First-principles data

crystal & case & theory & remark & result \\
\hline
amorphous phase of In-Ga-Zn-O with 2:1:3 cation stoichiometry & O atom (neighbours Zn at 1.88 Å (which has 4 O), Zn at 1.91 Å (4 O), Zn at 1.93 Å (4 O); 2.98 Å from the defect) at an O vacancy (charge 0; the missing O was bonded to 2 In, 1 Ga and 1 Zn; nearest metals In at 2.3 Å, In at 2.4 Å, Zn at 2.5 Å, Ga at 3.0 Å and Zn at 3.2 Å) & DFT (r2SCAN) & such values missed their lab check; a learned potential made the glass & quadrupole coupling C_Q of ¹⁷O 5.69 MHz; field-gradient asymmetry η 0.24 \\
amorphous In-Zn-O with In:Zn = 1:3 & Zn atom (bonded to 4 O; 3.53 Å from the defect) at an O vacancy (charge +2; the missing O was bonded to 1 In and 3 Zn; nearest metals Zn at 2.1 Å, Zn at 2.1 Å, In at 2.5 Å, Zn at 2.8 Å and In at 3.3 Å) & LAK on r2SCAN geometries & such values missed their lab check; a learned potential made the glass & quadrupole coupling C_Q of ⁶⁷Zn -15.4 MHz \\
W occupying Ru sites at the coincidence-lattice interface of RuAl(110) against Ta-terminated TaN(0001) (WC structure) & one impurity atom per 1.51 nm², near-coincidence match of 6:10 surface cells, in-plane rotation 24.7°, misfit accommodated by straining TaN 1.6% and -0.5% & DFT (r2SCAN) & not checked against measurements; an idealized interface, with no sites tried inside the TaN; the host has moments that may be an artifact; the conductor would break within itself first & free-surface segregation energy from a substitutional site in bulk RuAl (negative if bound) (solute on the TaN fracture surface) 0.91 eV \\
reaction Ir(MeCp)(chd)* + O* → Ir(cyclo[C(CH2)CHCHCHCH])(chd)* + OH* on Ir(211) precovered with 7.7 O per nm² & 1.82 nm² cell, chd: 1,3-cyclohexadiene & harmonic transition-state theory on rev-vdW-DF2 & this method missed its lab check on clean surfaces' barriers; an adsorbate's ring lies on the surface, and has nearly left its metal; an adsorbed state may be short-lived; the barrier may be too low, as DFT didn't follow the whole path; may be too fast, as any rise to the separated fragments isn't counted & log10 of the forward rate constant in s⁻¹ (200 °C, per site at unit coverages) 4.8; log10 of the forward rate constant in s⁻¹ (300 °C, per site at unit coverages) 6.1; log10 of the forward rate constant in s⁻¹ (400 °C, per site at unit coverages) 7.0 \\
amorphous In-Ga oxide (In:Ga = 1:2) & O atom (bonded to 3 Ga; 3.90 Å from the defect) at interstitial H (charge -1; as a hydroxyl; nearest metals Ga at 2.4 Å, In at 2.7 Å, Ga at 2.8 Å, Ga at 3.1 Å and Ga at 3.2 Å) & DFT (r2SCAN) & such values missed their lab check; a learned potential made the glass; metals trap two of the electrons, and in HSE06 such forms are almost never as stable as charge +1; includes a lasting rearrangement of the glass & quadrupole coupling C_Q of ¹⁷O 3.61 MHz; field-gradient asymmetry η 0.84 \\
hydroxylated wurtzite ZnO(10-10), with 3.0 terminal OH, 3.0 bridging OH and 3.0 H2O per nm² & C atom (in C6H18HfN3; bonded to 3 H and N; one of 6 alike) of the adsorbed product of the step O-H* + Hf(NMe2)4 → O-Hf(NMe2)3* + HNMe2, coverage 0.75 per nm² & PBEsol ΔSCF on r2SCAN+rVV10 geometries & not checked against measurements; the product may have lower forms & core-level C 1s binding-energy shift (relative to C bonded to 3 H and N in gaseous Hf(NMe2)4, a mean over 8 such atoms) -1.05 eV \\
gaseous Al(N(CH3)2)2(CH3) & 10 Pa in a N$_2$ background of 100 Pa & unimolecular rate theory on ωB97M(2)//PBE0-D3(BJ) & the same calculation in ωB97M-V missed its lab check on main-group rates & log10 of the total one-step unimolecular decomposition rate in s⁻¹ (400 °C) -0.8 \\
Nb monomer on bare AlN(10-10) & - & r2SCAN+rVV10 & this method missed its lab check on metal adatoms; functionals disagree on its spin & adsorption energy from the free atom (negative if bound) -3.731 eV \\